First-principles data

Formula	System	Functional	Remark	Net Bader charge on the adsorbate [e]	Work function change on adsorption [eV]	Highest harmonic wavenumber of the adsorbate [cm-1]
1,3-cyclohexadiene adsorbed on Rh(111) precovered with 3.0 PF$_{3}$ per nm²	1.01 nm² cell, chd: 1,3-cyclohexadiene	rev-vdW-DF2	-	0.01	-0.62	3077
Mo(CH2CHCH2)Cp(CO)2 adsorbed on Mo(321) precovered with 10.8 NH per nm²	1.67 nm² cell	rev-vdW-DF2	an adsorbed state may be short-lived; it may split as it lands	-0.07	0.20	3153
Co(acac)3 adsorbed on Si-terminated CoSi2(111) precovered with 6.1 Co per nm²	1.49 nm² cell, acac: acetylacetonate	rev-vdW-DF2	-	-1.10	-1.40	3118
SiHCl$_{3}$ on Co/Si-terminated CoSi(100) at an EtCp precoverage of 1.9 per nm²	1.56 nm² cell	rev-vdW-DF2	it may split as it lands	-0.03	-0.04	2231